Calculated properties

tetragonal BiCuSeO (space group P4/nmm, No. 129), Cl-on-Se substitution, 1 in 8 by PBE -> substitution energy -0.1 eV
rhombohedral ordered Ga<sub>0.5</sub>Al<sub>0.5</sub>As (space group R3m, No. 160), Mg-on-Al substitution (site 2 of 2), 1 in 8 by PBE -> substitution energy 0.7 eV
L10 NiPt (space group P4/mmm, No. 123), Au-on-Pt substitution, 1 in 16 by r2SCAN (remark: doubtful: it includes the strain energy of another functional's geometry) -> substitution energy 0.6 eV
inverse spinel MgGa<sub>2</sub>O<sub>4</sub> (space group Imma, No. 74), Sn-on-Ga substitution (4-fold site), 1 in 16 by MACE-MPA-0 (machine-learned potential) -> substitution energy 1.5 eV
rhombohedral Zr-Ir-Au-Sn compound Zr<sub>2</sub>IrAuSn<sub>2</sub> (space group R3m, No. 160), Fe-on-Ir substitution, 1 in 4 by PBE (remark: doubtful: it includes the strain energy of another functional's geometry) -> substitution energy 1.8 eV
tetragonal cesium gallium rhenium oxide CsGaRe<sub>2</sub>O<sub>6</sub> (space group P4/mmm, No. 123), Nb-on-Re substitution, 1 in 6 by PET-MAD-S 1.6 (machine-learned potential) -> substitution energy -4.1 eV
triclinic hafnium chloride HfCl<sub>4</sub> (space group P-1, No. 2), S-on-Cl substitution (2-fold site), 1 in 24 by PBE+D3(BJ) -> substitution energy 2.6 eV
cubic Ge<sub>3</sub>N<sub>4</sub> (space group I-43d, No. 220), Sb-on-Ge substitution, 1 in 12 by LDA (remark: doubtful: it includes the strain energy of another functional's geometry) -> substitution energy 3.4 eV